Calculated properties

According to HSE06, the point defect V_O in RbZn(HSeO3)2Cl (space group No. 13) (Wyckoff site 4g, x = 0.03, y = 0.22, z = 0.93) has a (+/2+) level relative to the valence band maximum of 1.79 eV, a (+/2+) level's depth below the conduction band minimum of 4.11 eV, a (0/+) level relative to the valence band maximum of 2.18 eV and a (0/+) level's depth below the conduction band minimum of 3.72 eV.